Simulation summary

| Crystal | System | Theory | Remark | Shortest distance from the molecule's H to the surface's Si [Å] | Net Bader charge of the adsorbed molecule [e] |
|---|---|---|---|---|---|
| amorphous SiO2 with 4.1 Si-CH3 per nm² | (1-ethyl-1,4-cyclohexadiene)(ethylbenzene)ruthenium adsorbed, 1.45 nm² cell | r2SCAN+rVV10 | one patch of a glass that a learned potential made; the slab may have a lower form | 3.03 | 0.02 |